MgBe8C3N2 in P-3m1; DFT-r2SCAN; net magnetic moment: 0.00 μB per atom
ZnAlSnSb3 in P3m1; r2SCAN+rVV10; net magnetic moment: 0.00 μB per atom
LiFeGe in F-43m; DFT-r2SCAN; net magnetic moment: 0.00 μB per atom
Ge2Te in P-3m1; r2SCAN+rVV10; net magnetic moment: 0.00 μB per atom
LaCoGa6 in P4/mmm; DFT-r2SCAN; net magnetic moment: 0.00 μB per atom
Au2AgGa in P1; DFT-r2SCAN; net magnetic moment: 0.00 μB per atom
BeSi2O5 in Ccc2; r2SCAN+rVV10; net magnetic moment: 0.00 μB per atom
GaCrGeS5 in Pmn2_1; r2SCAN+rVV10; net magnetic moment: 0.00 μB per atom
InTiN2 in P3; DFT-r2SCAN; net magnetic moment: 0.00 μB per atom
NiBe2 in P-3m1; DFT-PBEsol; net magnetic moment: 0.00 μB per atom
InSi6 in Cmmm; DFT-r2SCAN; net magnetic moment: 0.00 μB per atom
Ga2SiS5 in P2_1/c; r2SCAN+rVV10; net magnetic moment: 0.00 μB per atom